Calculated properties

compound & symmetry & system & theory & remark & result & observed \\
\hline
KO6ScTi2 & C2/c & Sn_{Sc}, 1 in 4 & hybrid DFT (HSE06) & - & theoretical maximum gap around the Fermi energy 2.677 eV; theoretical E_LUMO − E_HOMO 1.454 eV; net magnetic moment of the simulation cell (spin only) 1 Bohr magnetons; max. atomic spin moment ms 0.148 Bohr magnetons & - \\
La2LuO6Sc & P-6m2 & Y_{Lu}, 1 in 4 & hybrid DFT (HSE06) & - & theoretical maximum gap around the Fermi energy 4.882 eV; theoretical E_LUMO − E_HOMO 4.882 eV & - \\
S2Se2SnTi & P3m1 & neutral Va_{Ti} (site 2 of 2), 48-atom cell & HISS & doubtful: the cell, or its vacuum, may be too small for this result & theoretical maximum gap around the Fermi energy 0.757 eV; theoretical E_LUMO − E_HOMO 0.757 eV & - \\
BaPb2C2O6F2 & R-3m & Cu substituting for Pb, 1 in 8 & DD-r2SCANH & doubtful & theoretical maximum gap around the Fermi energy 4.916 eV & - \\
Cd6SSe2Te3 & Cm & - & SG4 & - & theoretical maximum gap around the Fermi energy 0.323 eV; theoretical E_LUMO − E_HOMO 0.323 eV & - \\
HfZr2TiO8 & C2/m & neutral Hf-on-Zr antisite, 36-atom cell & hybrid DFT (HSE06) & - & theoretical maximum gap around the Fermi energy 4.161 eV; theoretical E_LUMO − E_HOMO 4.161 eV & - \\
B2GaP3 & Cm & neutral O_{i}, 24-atom cell & hybrid DFT (HSE06) & - & theoretical maximum gap around the Fermi energy 1.019 eV; theoretical E_LUMO − E_HOMO 1.019 eV & - \\
Ca2MnBr6 & P-31m & neutral Br vacancy, 27-atom cell & rVV10 & - & theoretical maximum gap around the Fermi energy 1.194 eV; theoretical E_LUMO − E_HOMO 0.223 eV & - \\
AlAs4Ga2In & I-4 & - & DSH & - & theoretical maximum gap around the Fermi energy 1.643 eV; theoretical E_LUMO − E_HOMO 1.643 eV & - \\
Ba2InO6Ru & Fm-3m & Hg_{In}, 1 in 4 & PBE0 & not the ground state & theoretical maximum gap around the Fermi energy 1.931 eV; theoretical E_LUMO − E_HOMO 0.000 eV; net magnetic moment of the simulation cell (spin only) 11 Bohr magnetons; max. atomic spin moment ms 2.135 Bohr magnetons & - \\
Cl2KTl & R-3m & - & hybrid DFT (HSE06) & - & theoretical maximum gap around the Fermi energy 4.681 eV; theoretical E_LUMO − E_HOMO 4.681 eV & - \\
cadmium orthostannate & Pbam & Ru_{Cd}, 1 in 8 & DD-r2SCANH & doubtful: the k-mesh, or the interpolation on it, may be too coarse & theoretical maximum gap around the Fermi energy 1.011 eV; theoretical E_LUMO − E_HOMO 0.000 eV; net magnetic moment of the simulation cell (spin only) 0.500 Bohr magnetons; max. atomic spin moment ms 0.376 Bohr magnetons & - \\
Ge5S3SnTe3 & P1 & - & hybrid DFT (HSE06) & - & theoretical maximum gap around the Fermi energy 0.677 eV; theoretical E_LUMO − E_HOMO 0.677 eV & - \\
α-gallium(III) oxide & R-3c & As_{O}, 1 in 24 & DD-RSH-CAM & - & theoretical maximum gap around the Fermi energy 2.605 eV; theoretical E_LUMO − E_HOMO 2.605 eV; net magnetic moment of the simulation cell (spin only) 1 Bohr magnetons; max. atomic spin moment ms 0.340 Bohr magnetons & undoped Ga2O3 (α, corundum, R-3c): band gap 5.1 eV \\
B2Li3O6Sc & P21/c & Al_{B}, 1 in 8 & DFT (LDA) & - & theoretical maximum gap around the Fermi energy 4.643 eV; theoretical E_LUMO − E_HOMO 4.643 eV & - \\
AuKPRb & Amm2 & C_{P} (4-fold site), 1 in 8 & hybrid DFT (HSE06) & - & theoretical maximum gap around the Fermi energy 0.937 eV; theoretical E_LUMO − E_HOMO 0.937 eV; net magnetic moment of the simulation cell (spin only) 1 Bohr magnetons; max. atomic spin moment ms 0.371 Bohr magnetons & - \\